Computed values

Q: What does PBEsol+SOC give for Ag (under biaxial strain of +1.5% in the (001) plane, other dimensions fixed)?
A: The Fermi velocity averaged over the Fermi surface is 13.98 10⁵ m/s, the strain energy per atom is 4.916 meV/atom and the avg. in-plane stress (+ = tension) is 3.209 GPa.